According to DD-PBE0 on HSE06 geometries, Hf on Al's site next to Zr on Al's site in wurtzite AlN in P63mc (charge +1, spin 1/2, about C1 symmetry, nucleus: Al with 4 N at 1.86 to 1.90 Å, 3.15 Å from the atom with the most spin) (remark: the isotropic part lacks core polarization) has a ²⁷Al isotropic hyperfine coupling constant of 12.8 MHz and a b(²⁷Al) = (A∥ − A_iso)/2 of 0.78 MHz. According to rev-vdW-DF2//r²SCAN+rVV10, the removal of one surface atom as SiCl4(g) on initially pristine α-quartz SiO2(0001) siloxane surface in which 7.0 oxygen atoms per nm² have each been exchanged for 2 Cl (cell area 1.44 nm²) (remark: not checked against measurements; a rebuilt layer, which a real surface needn't reach; an upper bound) has a removal energy of the most easily removed site found, with surface species providing any ligands of 0.23 eV. At the rev-vdW-DF2 level, the reaction CHCCHO* → CHCCH* + O* on Rh(100) (remark: not checked against measurements) shows a reaction energy at infinite separation of the adsorbed species of 0.19 eV. At the HSE06 level, a Si interstitial defect in alpha-Al2O3 in R-3c, No. 167 (remark: a lower state may be missing; the host's gap may be too narrow; this method missed its lab check) shows a charge-state transition level (4−/2−) under the CBM of 0.88 eV. According to PBE0-D3(BJ)//ωB97X-D3(BJ), the gas-phase dissociative ionization e⁻ + PtMe3(NH2) → PtMe2(NH2)⁺ + CH3 + 2 e⁻ (remark: not checked against measurements) has a thermochemical threshold Eth(0 K) of 9.21 eV. According to r2SCAN, an Ir substitutional on Al in NbAl3 in I4/mmm, No. 139 (energetically preferred site among the inequivalent ones) has a q_Bader(Ir) of -3.80 e, a local magnetic moment on Ir of 0 μ_B, a V_rel of 1.0 Å3, a minimum Ir-Al distance of 2.62 Å and a minimum Ir-Nb distance of 2.95 Å. At the r²SCAN-D4//ωB97X-D3(BJ) level, the gas-phase reaction RhCl3 + PH3 → Rh(PH2)Cl2 + HCl (remark: the same calculation in ωB97M-V missed its lab check on activation energies; the saddle lies below the separated products; a ground state's spin is unsure) shows an activation enthalpy at 298 K relative to the separated reactants on the singlet surface of -98.2 kJ/mol. At the r2SCAN level, an O atom (bonded to 2 In and 1 Ga; 3.62 Å from the defect) at interstitial H (charge +1; as a hydroxyl; nearest metals In at 2.7 Å, In at 2.7 Å, In at 2.8 Å, Ga at 3.1 Å and In at 3.5 Å) in amorphous oxide of In and Ga in the atomic ratio 3:1 (remark: such values missed their lab check; a learned potential made the glass) shows a ¹⁷O C_Q of 4.62 MHz and a quadrupolar asymmetry of 0.77. At the r²SCAN with semicore states level, an O atom (bonded to 3 Ga at 1.84 to 1.92 Å) in am-Ga2O3 (quenched sample no. 5, free of defects) (remark: such values missed their lab check; a learned potential made the glass) shows a ¹⁷O C_Q of 6.48 MHz. According to r²SCAN+rVV10, one He atom in amorphous Y2Si2O7 (at one cell's bottleneck, in a ring of 3 Y, 1 Si and 4 O atoms, centred 1.77 Å from the nearest atom of the undisturbed glass, closest contact He to O 2.12 Å) (remark: not checked against measurements; a learned potential made the glass; bonds of the glass change) has an Ea for permeation (highest transition state on the easiest route through the glass vs. the free gas) of 0.96 eV, a percolation barrier for diffusion through the glass, measured from the deepest site of 0.92 eV and a zero-point vibrational energy correction to the permeation barrier height of 0.07 eV. At the PBEsol level, the band of the bend of IrH bonded to 9 Ir and Si (the lower in wavenumber of 2 such; one mode per cell) at the reacting site after the step SiH3* → SiH2* + H* (earlier: SiH4 dissociates at its bond to H) on clean Ir(111) (simulation cell of 1.0 nm²) (remark: not checked against measurements; one H had left the Si atom beforehand, which the equation doesn't show; the product may have lower forms) shows an integrated IR absorption intensity per cell, polarised along the surface normal of 0.0 km/mol. According to PBE0-D3(BJ)//ωB97X-D3(BJ), the gas-phase dissociative electron attachment e⁻ + SbCl2(OiPr) → SbCl2 + OiPr⁻ (remark: not checked against measurements) has a thermochemical threshold Eth(0 K) of 1.41 eV. According to PBEsol with spin–orbit coupling + Landauer transport, Mg at the Σ9 (114)[1-10] symmetric tilt grain boundary in bcc W (substituting for W, 4.69 solute atoms per nm²) (remark: the same calculation in r2SCAN missed its lab check on pure metals' clean boundaries; may not be converged) has an excess specific resistance relative to the clean boundary of 0.2 fΩ m², a specific resistance of 1.79 fΩ m², a ⟨R⟩, average electron reflection probability of 59.1 % and a Landauer conductance divided by cross-sectional area of 0.3298 ×10¹⁵ S/m². At the ωB97M-V//ωB97X-D3(BJ) level, the gas-phase ligand-exchange reaction SiF4 + AlI3 → SiF3I + AlFI2 (remark: not checked against measurements) shows a 298 K reaction enthalpy of 44.5 kJ/mol, a ΔrG(100 °C, 1 bar) of 34.1 kJ/mol, a ΔrG(200 °C, 1 bar) of 30.8 kJ/mol, a ΔrG(300 °C, 1 bar) of 27.4 kJ/mol and a ΔrG(400 °C, 1 bar) of 24.0 kJ/mol. At the ωB97M-V//ωB97X-D3(BJ) level, the gas-phase dissociation AsH(NMe2)⁺ → AsH + NMe2⁺ (rearranged) (remark: not checked against measurements) shows an energy change on dissociation at 0 K of 1.33 eV. At the RPBE//r²SCAN+rVV10 level, the reaction Hf* + 4 F* + 3 HCl(g) → Hf vacancy + HfFCl3(g) + 3 HF(g) at a top Hf atom (originally bonded to 6 F) on (-111) HfF4 (cell area 1.78 nm²) (remark: r2SCAN+rVV10 missed its lab check on which materials etch) shows an energy change of the overall reaction per etched atom of 1.82 eV. At the HSE06 on r²SCAN geometries level, an H atom (of a hydroxyl; nearest O at 1.015 and 1.60 Å; its O has Ga at 1.85 Å (which has 4 O), Zn at 2.20 Å (4 O), In at 2.22 Å (5 O)) at interstitial H (charge +1; as a hydroxyl; nearest metals Ga at 2.5 Å, In at 2.7 Å, Zn at 2.7 Å, Zn at 2.7 Å and Zn at 2.9 Å) in amorphous phase of In-Ga-Zn-O with 1:1:2 cation stoichiometry (remark: such values missed their lab check, which had only other elements; a learned potential made the glass) shows a NQCC C_Q for ²H of 0.161 MHz and a quadrupolar asymmetry of 0.05. According to DD-PBE0 on HSE06 geometries, Ga on P's site in zinc-blende GaP in F-43m (charge 0, spin 1, about C3v symmetry, nucleus: Ga with 4 Ga at 2.35 to 2.50 Å, part of the defect and with the most spin) (remark: the ground state is unsure; the isotropic part lacks core polarization) has an A_iso(⁶⁹Ga) of -70.0 MHz and a dipolar hyperfine coupling T(⁶⁹Ga) (A∥ = A_iso + 2T) of -42.9 MHz. At the HISS level, the complex formed by Pt at a substitutional site and Ge at a substitutional site in diamond cubic Si in Fd-3m, No. 227 (spin-polarized, total moment 1 μB at charge state +1 and 0 μB at charge state 0) (remark: the spin is unsure; the pair isn't bound at some charges; this method missed its lab check) shows a charge-state transition level (0/+) referenced to the VBM of 0.50 eV and a charge-state transition level (0/+) under the CBM of 0.92 eV. According to r²SCAN+rVV10, the reaction SiH3CH3(g) + H* → SiH2CH3* + H2(g) (exchange with a surface group; the two bonds swap partners) at a surface Ge atom on H-terminated Ge(111) (surface supercell of 1.25 nm²) (remark: not checked against measurements) has an activation energy from the adsorbed state of 2.25 eV, an apparent barrier referenced to separated reactants of 2.08 eV, a reverse activation energy from the adsorbed products of 2.45 eV and an overall activation energy, largest rise from any state to a later one, with desorption included of 2.25 eV. According to r2SCAN, a Rh substitutional on Hf in ordered Hf0.5Zr0.5O2 in Pc, No. 7 (net magnetization 1 μB (q = -4), 0 μB (q = -5), metastable geometry for q = -4) (remark: it has rearranged away from the named sites; one charge is never the lowest (negative U); such energies were too low in their lab check) has a vertical photoionisation energy for electron release from charge state -5 of 1.83 eV. At the r²SCAN+rVV10//rev-vdW-DF2 level, the *Si(CH3)2(OC(CH3)(CHC(CH3)(O))) → *acac + *Si(CH3)2 step on copper (111) (acac: acetylacetonate) (remark: the same calculation in rev-vdW-DF2 missed its lab check; no saddle was found on the path) shows an energy barrier of the proposed pathway from the adsorbed reactant of 0.71 eV. According to r2SCAN, a regular Hf atom (as a self-trapping site) near the interface of amorphous HfO2 on amorphous InGaZn4O7 (at a depth of 3.4 Å in amorphous HfO2 from interface 2, 6-fold coordinated by O) (remark: one site in one model; shallow levels aren't counted) has a stable charge q between the valence and conduction band edges of a-InGaZn4O7 of 0.00 e. At the LAK ΔSCF on r²SCAN geometries level, an O atom (bonded to 4 Hf at 2.03 to 2.46 Å; 3.2 Å from the defect's centre; 4.5 Å into the amorphous HfO2 from the electrode's outer plane) at Cl on O's site (1.9 Å into the amorphous HfO2 from the electrode's outer plane) in a stack of Ti3AlC(001)/a-HfO2/Ti3AlC(001) stack (remark: atoms' shifts narrowly missed their lab check; one small model of the interface; the stack's own moments are left out; the oxide's binding energies are probably too high) shows an O 1s BE (vs. EF, calibrated to one measured line) of 531.20 eV. At the r2SCAN level, the 11 O atoms (those within 4 Å of the defect) at an O vacancy (charge +2; the missing O was bonded to 2 In and 1 Ga; nearest metals Ga at 2.4 Å, In at 2.4 Å, In at 2.4 Å, Zn at 3.0 Å and In at 3.6 Å) in amorphous In-Ga-Zn oxide (In:Ga:Zn = 1:2:1) (remark: not checked against measurements; a learned potential made the glass; without the cell's charged background, about 0.2 eV higher per unit of positive charge) shows a site-averaged initial-state O 1s CLBE shift relative to the same sites without the defect of 0.43 eV. According to HSE06, the complex formed by a vanadium substitutional on Si and a Be substitutional on Si in 4H-SiC (4H polytype, charge -2, spin 1/2, on the hexagonal site of Si and the quasi-cubic site of Si, about Cs symmetry, nucleus: Be with 4 C at 1.88 to 1.96 Å, part of the defect, 2.9 Å from the atom with the most spin) has a smallest-magnitude principal ⁹Be hyperfine value of -0.19 MHz, a ⁹Be hyperfine eigenvalue with the intermediate magnitude of 0.90 MHz and a principal hyperfine value of Be-9, largest in magnitude of 1.31 MHz. According to PBEsol, a single Co adatom on Pt(111) with a quarter monolayer of S (remark: the same calculation in r2SCAN+rVV10 missed its lab check on metal adatoms; the added element's arrangement is assumed) has a ΔE_ads from the free atom (negative = exothermic) of -4.025 eV. At the LAK on r²SCAN geometries level, an O atom (bonded to 3 Ga; 2.57 Å from the defect) at an O vacancy holding two H (charge 0; as two H on metals; the missing O was bonded to 3 Ga; nearest metals Ga at 2.0 Å, Ga at 2.1 Å, Ga at 2.5 Å, Ga at 3.4 Å and In at 3.5 Å) in amorphous In-Ga oxide (In:Ga = 1:5) (remark: such values missed their lab check; a learned potential made the glass) shows a ¹⁷O C_Q of 5.29 MHz. According to PBEsol, Cu diffusion along the coincidence interface of Ru(0001) with O-terminated α-quartz SiO2(0001) (coincidence-site match of 13:4 surface cells, θ = 13.9°, SiO2 strain -0.9%, -0.9%) (remark: the same calculation in r2SCAN missed its lab check; an idealized interface) has a relative energy of substitutional Cu, referenced to the most stable Cu state there of 0.00 eV, an energy of the Cu–vacancy complex on Ru sites above the most stable Cu configuration there of 0.35 eV and a Cu interstitial(cy) energy relative to the Cu ground-state configuration there of 0.47 eV. According to ωB97M-V/SMD//B3LYP-D4, the intermediate in the aqueous cleavage of the Si-Si bond of Si(SiH3)2F-SiH3 (a cluster model of silicon) by HF2⁻ with NH4⁺ (3 further explicit waters, etchant at 1 mol/L, its parts already together, associative path; at this point: adduct) has a Wiberg index of the scissile Si–Si bond to the leaving group of 0.96, a net atomic charge of the silicon centre from intrinsic atomic orbitals of 0.58 e and a q_IAO(leaving Si) of 0.39 e. At the DD-PBE0 on HSE06 geometries level, the complex formed by interstitial C and Si at a substitutional site in C in Fd-3m, No. 227 (charge +1, spin 1/2, about Cs symmetry, nucleus: C with 3 C at 1.30 to 1.44 Å, part of the defect and with the most spin) shows a ¹³C Fermi contact term a of 141 MHz, a dipolar part of the ¹³C hyperfine interaction, (A∥ − A_iso)/2 of 68.2 MHz and an atomic spin population (Voronoi partitioning) of 0.578 electrons. At the r2SCAN level, wz-Zn0.67Mg0.33O with Ge and compensating vacancies on 4.17% and 4.17% of the cation lattice sites, respectively (stress-free, one Zn28Mg16Ge2O48 SQS, homogeneous ferroelectric reversal along the path through the layered-hexagonal nonpolar reference) (remark: the same calculation in r2SCAN+rVV10 missed its lab check; real films switch at far lower fields) shows an intrinsic coercive field for forward switching, from the steepest slope of the energy path of 9.8 MV/cm and an intrinsic Ec from the steepest slope of the path (backward) of 9.6 MV/cm.